Q: What does r2SCAN+rVV10 give for C15H14BrN (space group Cc)?
A: The nearest-neighbour C–H distance is 1.08 Å, the nearest-neighbour C–N distance is 1.28 Å, the closest C–C contact distance is 1.38 Å and the nearest-neighbour C–Br distance is 1.90 Å.